- BrCl<sub>5</sub>Rb<sub>2</sub>Ti in I4mm, uniaxially strained by +0.75% along [110]: DFT-r2SCAN volume 28.6 Å³ per atom
- C<sub>4</sub>Nb<sub>3</sub>Ti in Pmm2: r²SCAN+D3(BJ)-ATM (remark: doubtful: it includes the strain energy of another functional's geometry) formation energy -0.38 eV per atom
- MoPb<sub>2</sub>Ti<sub>3</sub> in Cmmm: r²SCAN+SOC volume 18.5 Å³ per atom
- Sr2ZrPd3Sb4 in P-4m2: optPBE-vdW (remark: without LO-TO splitting) highest zone-center phonon frequency 204 cm⁻¹